Simulation summary

| formula | case | method | remark | infrared intensity (per cell, field normal to the surface) [km/mol] |
|---|---|---|---|---|
| α-cristobalite SiO2(101) slab bearing 4.9 single silanols (≡Si-OH) per square nanometer of surface | band of the bend of OH bonded to Si (mixed with the Si-O stretch of OH bonded to Si; the lower in wavenumber of 2 such; one mode per cell) at the reacting site after the step O-H* + SiMe3(OMe) → O-SiMe2(OMe)* + CH4, cell covering 1.6 square nanometres | PBEsol | not checked against measurements; the product may have lower forms | 47 |